With PBE, we obtain for TiCd (P4/nmm) (remark: doubtful: it includes the strain energy of another functional's geometry) a formation energy per atom of -0.06 eV per atom.

Calculations on tetragonal strontium titanium tin oxide (Sr2TiSnO6) (I4/m, no. 87) with SCAN (remark: doubtful: it includes the strain energy of another functional's geometry) yield a formation energy per atom of -3.02 eV per atom.